Task: estimate the HSE06 hybrid DFT result for Hf substituting for Zr in ZrPdSi (space group Pnma) (1 in 8).
Answer: computed energy gap between occupied and unoccupied states 0.000 eV

Q: What does r2SCAN meta-GGA give for a neutral Sr vacancy in NbScSr2O6 (space group C2/m) (supercell of 30 atoms)?
A: The average displacement of first-nearest-neighbor atoms away from the defect site is 0.255 Å and the maximum atomic displacement in the host lattice is 0.299 Å.

Task: estimate the DFT (PBEsol) result for MgCdZn2O4 (space group I-4m2) (remark: doubtful: the gap is so narrow that the bands may be inverted).
Answer: hole conductivity effective mass (directional harmonic mean) 0.662 m_0

Task: estimate the HSE06 hybrid DFT result for a Lu-for-Pt substitution in CoPtO2 delafossite (1 out of 7).
Answer: density of states within about 0.4 eV of the Fermi energy 0.096 states/eV per atom